compound; space group; case; method; remark; substitution energy [eV]
Ga₃Al₅P₅As₃; Cm; Si_Ga defect (site 3 of 3), 1/6 substitution; PET-OMAD-S (machine-learned potential); -; 0.50
ScPdSi; Pnma; Ge substituting for Si, 1 in 8; r²SCAN; -; 0.11
Mg4Zn4S5Se3; P3m1; Cu substituting for Zn (site 4 of 4), 1 in 12; vdW-DF2; doubtful: it includes the strain energy of another functional's geometry; 1.51
CaFe₂Si₂; I4/mmm; Ge_Si defect, 1/10 substitution; GGA-PBEsol; -; 0.36
delta-Al₃Ni₂; -; As_Al defect (11-fold site), 1/18 substitution; DFT-LDA; doubtful: it includes the strain energy of another functional's geometry; 0.57
CdSn₅Te₆; C2/m; Bi_Sn defect (site 1 of 3), 1/15 substitution; HSE; doubtful: it includes the strain energy of another functional's geometry; 0.51
Sn₂GeS₂Se₄; P3m1; Ga_Sn defect (next to 3 S and 3 Se), 1/8 substitution; DFT-LDA; -; 0.41
LaAg₂Al₂; Cmme; Pt_Ag defect (4-fold site), 1/12 substitution; r²SCAN; -; -1.82
CdHg₆Te₇; Cm; Se_Te defect (site 6 of 7), 1/21 substitution; optB88-vdW; doubtful: it includes the strain energy of another functional's geometry; -0.09
Ge₅Si; P31m; Al_Si defect, 1/6 substitution; r²SCAN+D3(BJ)-ATM; doubtful; 0.12
ordered W₀.₅Mo₀.₅Pd₂; P4/mmm; Ta_W defect, 1/9 substitution; BEEF-vdW; doubtful: it includes the strain energy of another functional's geometry; -1.01
Y₃TiFe₈; Cm; Al_Fe defect (site 2 of 4), 1/24 substitution; GGA-PBEsol; doubtful; -0.45
Bi₂GeO₅; Cm; Cl_O defect (site 3 of 4), 1/20 substitution; r²SCAN; doubtful: it includes the strain energy of another functional's geometry; 2.17
Sc₆CrTe₂; P6̄2m; Se_Te defect, 1/6 substitution; HSE; -; -0.40
UFeC₂; P4/nmm; Lu_U defect, 1/8 substitution; PET-OMat-S (machine-learned potential); -; -0.39
V2GaC; P63/mmc; Cl substituting for C, 1 in 8; HSE; doubtful: it includes the strain energy of another functional's geometry; 3.99
Ca2ZnSi2O7; P-421m; Al substituting for Zn, 1 in 4; GGA-PBEsol; -; -1.57
rhombohedral LaAlO₃; R3̄c; Ti_La defect, 1/8 substitution; r²SCAN; doubtful: the run may have ended in a false, metastable or unconverged electronic or spin state; 4.58
Rh₃AuZn₄; Pmmm; Cd_Au defect, 1/4 substitution; OFR2; doubtful: it includes the strain energy of another functional's geometry; 0.49
Ni₃In₂Se₂; R3̄m; Pt_Ni defect, 1/12 substitution; MACE-MPA-0 (machine-learned potential); -; -0.21
wurtzite-stannite Cu₂CdGeS₄; Pmn2₁; Ga_Ge defect, 1/4 substitution; r²SCAN; -; -0.79
Zr3AlS; Cmcm; Hf substituting for Zr (15-fold site), 1 in 18; r²SCAN; -; 0.26
Ca8As5S; I-4; Al substituting for As (site 2 of 2), 1 in 10; HSE; -; 1.86
Ba₆PtNi; P3̄1c; Pd_Pt defect, 1/4 substitution; SCAN+rVV10; doubtful: it includes the strain energy of another functional's geometry; 0.92